Simulation summary

A sheet of In3Sb3SeS2Te6 was studied in DFT-PBEsol (remark: doubtful), where its VBM depth below vacuum equals 5.62 eV.

a (001)-oriented rocksalt PbSe surface in #225 (12.3-Å-thick slab) was studied in DFT (r2SCAN), where its VBM depth below vacuum equals 4.51 eV.